Calculated properties

Within r2SCAN+rVV10, Bi<sub>S</sub> in triclinic Ge<sub>4</sub>SeS<sub>3</sub> (P-1) (chemically ordered alloy, 2i site, 3 Ge neighbors, mean bond length 2.43 Å) (remark: this charge state isn't settled) is found to have a nearest-neighbor Bi-Ge distance (charge state +1) of 2.75 angstrom and a displacement of Bi from the lattice site in charge state +1 of 0.10 angstrom.